Formula & Space group & System & Method & Remark & Reorganization energy in charge state +2, from the optimized geometry of charge state +1 [eV] & Mean number of phonons emitted (Huang–Rhys factor) on relaxing in charge state +2 from the charge +1 geometry & Effective phonon energy at charge +2, +2/+1 configuration coordinate [meV] & Reorganization energy in charge state +1, from the optimized geometry of charge state +2 [eV] & Mean number of phonons emitted (Huang–Rhys factor) on relaxing in charge state +1 from the charge +2 geometry & Effective phonon energy at charge +1, +2/+1 configuration coordinate [meV] \\
\hline
monoclinic HfO2 & P21/c & N on O's site, on the O site with 3 Hf neighbours at a mean 2.08 Å, net spin 1 μB at charge +2 and 0 μB at charge +1, in a metastable form at charge +2 & HISS & one charge is never the lowest (negative U); such values missed their lab check & 1.47 & 36 & 37 & 1.49 & 35 & 38 \\